First-principles data

Formula & Method & E_rel (start = 0) [eV] \\
\hline
Si: silicon with 1 B and 2 P added, and 2 Si removed, in charge state +1, structure 74b913 & PBEsol & -0.11 \\
HfO2: polar orthorhombic HfO2 with 1 O and 2 Ti added, and 2 Hf removed, in charge state −2, structure 3f907e & PBEsol & -0.17 \\